{"formula": "Pt₂CuAl", "sg": "Cmmm", "xc": "DFT (PBEsol)", "average DOS within approximately ±0.2 eV of the Fermi level [states/eV per atom]": 0.299, "mean Fermi velocity ⟨vF⟩ [10⁵ m/s]": 7.500, "VRH shear modulus G [GPa]": 83.48, "aggregate Young's modulus Y (VRH) [GPa]": 222.3, "energy per atom referenced to the P4/mmm structure [meV/atom]": 47.15, "Poisson's ratio νH in the Hill approximation": 0.331}
{"formula": "Cd₃Hg₃Se₂Te₄", "sg": "Cm", "xc": "DFT-LDA", "theoretical energy band gap [eV]": 0.00}